Q: What does HSE06 give for RuBiO4 (No. 15)?
A: The atomic volume is 12.5 Å3/atom.

Task: estimate the r2SCAN result for Co4NiIr5 (P2/m).
Answer: formation enthalpy 0.06 eV atom⁻¹

Q: What does r²SCAN, quasi-harmonic to first order give for HoIr2 (Fd-3m)?
A: The r2SCAN-calculated average linear thermal expansivity at T = 300 K is 7.8 10⁻⁶/K, the mean αL (r²SCAN, 300–1000 K) is 8.1 10⁻⁶/K, the r2SCAN-calculated mean Grüneisen constant at 300 K is 2.20 and the r2SCAN thermal pressure coefficient at 300 K is 5.09 MPa/K.

Task: estimate the r2SCAN result for Bi5Lu3Ba7O24 (No. 11).
Answer: density 7.91 g/cm³, E_compound − E_competing phases 31 meV/atom and cohesion energy 5.11 eV atom⁻¹

Q: What does r²SCAN+U give for Mn2ZnNa8O3F8 (No. 156)?
A: The spin-spiral stabilization energy relative to the most stable collinear configuration is 12.0 meV per magnetic atom, the spin rotation per unit length along the spiral propagation direction is 738 ° per nm, the spin-spiral wavelength λ is 5 Å and the canting angle from collinear alignment of the spin spiral's closest spins that rotate relative to each other is 60 deg.

Q: What does r2SCAN give for Co3MnV2Si2 (No. 224)?
A: The density is 7.28 g/cm³, the E_compound − E_competing phases is 56 meV/atom and the electronic density of states at the Fermi level N(EF) is 0.52 per eV per atom.

Q: What does r²SCAN+rVV10 give for Zn5CN2 (No. 17)?
A: The atomic volume is 13.5 Å3/atom.

Task: estimate the r2SCAN result for famatinite Ga0.75Al0.25As.
Answer: density 4.88 g/cm³, E_compound − E_competing phases 3 meV/atom and cohesion energy 3.44 eV atom⁻¹